Ag3GeSi2Y3 in P-62m, no. 189, (10-10) surface plane, 18.1 Å film by DFT (PBEsol) → surface energy γ 1.66 J/m2
AgInPtSc in F-43m, no. 216, (110) surface plane, 9.3 Å film by hybrid DFT (HSE06) (remark: doubtful: it includes the strain energy of another functional's geometry) → surface energy γ 1.13 J/m2
ClCsF6 in R-3, no. 148, (11-20) surface plane, 3.9 Å film by r²SCAN+SOC (remark: doubtful: it includes the strain energy of another functional's geometry) → surface energy γ 0.11 J/m2
SrAgAl2Si in Imm2, (100) surface, 4.2 Å film by PET-OMat-S (machine-learned potential) → surface energy γ 0.82 J/m2
Au3Cu2Ge in P4/mmm, no. 123, (110) surface plane, 8.8 Å film by DFT (LDA) (remark: doubtful: it includes the strain energy of another functional's geometry) → surface energy γ 1.17 J/m2
Fe4Mn in I4/mmm, no. 139, (001) surface plane, 7.0 Å film by PBEsol+SOC → surface energy γ 3.01 J/m2
orthorhombic IrSi, (110) surface plane, 7.0 Å film by hybrid DFT (HSE06) (remark: doubtful: it includes the strain energy of another functional's geometry) → surface energy γ 2.30 J/m2
CaNi2Sb2Zr in R3m, no. 160, (11-20) surface plane, 4.3 Å film by DFT (PBEsol) → surface energy γ 1.30 J/m2